DFT results

[r²SCAN] Nb48GaSi15 (space group #1), Ga as a dilute alloying solute: enthalpy of solution of the dopant = -0.90 eV, dopant solution energy at the solubility limit = 0.43 eV, volume change per dopant atom = 2.1 Å^3, binding energy of the impurity-vacancy pair = 0.03 eV
[r²SCAN] ZrTa24W7 (space group #225), Zr as a dilute alloying solute: enthalpy of solution of the dopant = 0.60 eV, dopant solution energy at the solubility limit = 0.60 eV, volume change per dopant atom = 6.6 Å^3
[r²SCAN] Ir16Si15As (space group #8), As as a dilute alloying solute: enthalpy of solution of the dopant = -0.06 eV, dopant solution energy at the solubility limit = 0.54 eV, volume change per dopant atom = 3.0 Å^3, binding energy of the impurity-vacancy pair = 0.32 eV
[r²SCAN] ScTi7Al24 (space group P4/mmm), dilute Sc solute: enthalpy of solution of the dopant = -1.32 eV, dopant solution energy at the solubility limit = 0.61 eV, volume change per dopant atom = 7.1 Å^3
[r²SCAN] RhAg24Sn7 (space group #44), Rh as a dilute alloying solute (remark: with the Rh on Ag): enthalpy of solution of the dopant = -0.26 eV, dopant solution energy at the solubility limit = 0.95 eV, volume change per dopant atom = -5.6 Å^3, binding energy of the impurity-vacancy pair = 0.16 eV
[r²SCAN] Sc8NiIn23 (space group P4/mmm), dilute Ni solute: enthalpy of solution of the dopant = 0.09 eV, dopant solution energy at the solubility limit = 0.54 eV, volume change per dopant atom = -20.5 Å^3, binding energy of the impurity-vacancy pair = 0.04 eV
[r²SCAN] Hf24MnSi15 (space group Imm2), dilute Mn solute (remark: with the Mn on Hf): enthalpy of solution of the dopant = 0.26 eV, dopant solution energy at the solubility limit = 0.71 eV, volume change per dopant atom = -5.8 Å^3, binding energy of the impurity-vacancy pair = 0.45 eV
[r²SCAN] W7Mo24Pt (space group Fm-3m), dilute Pt solute: enthalpy of solution of the dopant = 0.36 eV, dopant solution energy at the solubility limit = 1.06 eV, volume change per dopant atom = -0.5 Å^3, binding energy of the impurity-vacancy pair = 0.61 eV
[r²SCAN] Zr15TiSi16 (space group #8), Ti as a dilute alloying solute: enthalpy of solution of the dopant = -1.30 eV, dopant solution energy at the solubility limit = 0.28 eV, volume change per dopant atom = -5.1 Å^3, binding energy of the impurity-vacancy pair = 0.05 eV
[r²SCAN] Zr16FeSi7 (space group #97), Fe as a dilute alloying solute: enthalpy of solution of the dopant = 0.58 eV, dopant solution energy at the solubility limit = 0.88 eV, volume change per dopant atom = 0.5 Å^3, binding energy of the impurity-vacancy pair = -0.13 eV